Compound  Space group  Case  Method  Remark  Result
orthorhombic PdAuSn8  C222, orthorhombic  -  PBEsol  -  electronic density of states near the Fermi level (within about 0.4 eV) 0.394 states/eV per atom
orthorhombic ZrVSiGe  Pmm2, orthorhombic  -  LDA  -  electronic density of states near the Fermi level (within about 0.4 eV) 0.794 states/eV per atom
tetragonal LaPd2Ga2  P4/nmm, tetragonal  -  PBE  -  electronic density of states near the Fermi level (within about 0.4 eV) 0.699 states/eV per atom
monoclinic Nb2PSbS2  Cm, monoclinic  -  AM05  doubtful: the average over energy may be far from the value at the Fermi level itself, and can even change the other way  electronic density of states near the Fermi level (within about 0.4 eV) 0.413 states/eV per atom
hexagonal YGe2  P6/mmm, hexagonal  -  r2SCAN  -  electronic density of states near the Fermi level (within about 0.4 eV) 0.444 states/eV per atom
orthorhombic PdPtCd4Zn2  Pmm2, orthorhombic  2/2 SL  r2SCAN  -  electronic density of states near the Fermi level (within about 0.4 eV) 0.300 states/eV per atom
Pt3PdSi4  Pm  -  AM05  -  electronic density of states near the Fermi level (within about 0.4 eV) 0.243 states/eV per atom
orthorhombic FeCoB2  Amm2, orthorhombic  -  PBEsol  -  electronic density of states near the Fermi level (within about 0.4 eV) 0.655 states/eV per atom; spin polarization ratio near the Fermi energy -17.72 %; maximum spin magnetic moment on a single atom 0.798 Bohr magnetons
trigonal GaSbAl2N2As2  P3m1, trigonal  1/1 SL  LDA  -  electronic density of states near the Fermi level (within about 0.4 eV) 0.138 states/eV per atom
trigonal HfTiMo2CN3  P3m1, trigonal  1/1 SL  PBEsol  doubtful  electronic density of states near the Fermi level (within about 0.4 eV) 0.609 states/eV per atom
hexagonal MoN  P63/mmc, hexagonal  -  WC  -  electronic density of states near the Fermi level (within about 0.4 eV) 0.392 states/eV per atom
trigonal HfZrCN  P3m1, trigonal  1/1 SL  r2SCAN  -  electronic density of states near the Fermi level (within about 0.4 eV) 0.290 states/eV per atom